Calculated properties

1. MgCd₂CoO₄ in R3m, No. 160: CHGNet 0.3.0 (machine-learned potential) (remark: not the ground state) G_VRH 22.19 GPa, polycrystalline Young's modulus (Hill) 61.39 GPa, elastic stiffness c11 119.7 GPa, elastic stiffness c12 65.07 GPa, elastic stiffness c13 67.27 GPa, elastic stiffness c33 160.4 GPa
2. Ir2PtCoSi4 in Pm: DFT (r2SCAN) (remark: doubtful: it includes the strain energy of another functional's geometry) enthalpy of formation -0.7 eV atom⁻¹
3. ordered ScIn₀.₅Ga₀.₅O₃ in R3, No. 146: HSE06+D3(BJ)-ATM theoretical lowest direct bandgap 5.583 eV
4. ordered In₀.₇₅Ga₀.₂₅P₀.₂₅As₀.₇₅ in Pmm2, No. 25: WC V/N 26 Å³ per atom